Calculated properties

Crystal; Space group; Case; Method; Theoretical smallest direct gap [eV]
calcium hexafluorotitanate; #225; -; DFT (LDA); 4.975
In₂Ga₂PAs₃; #160; at p = 4 GPa; HSEsol; 0.752
HgZn₃Se₄; #156; -; DD-RSH-CAM; 1.588
K₂Li₄BiSb; #25; -2.25% strain along the [001] axis, no transverse cell relaxation; mTASK; 3.320